Computed values

## Bi3TeBr7 [P3m1]
DD-r2SCANH with spin-orbit coupling results
computed E_gap: 2.31 eV

## thallium calcium sulfide Tl2CaS2 [P-3m1]
DD-RSH-CAM with spin-orbit coupling results
computed E_gap: 2.07 eV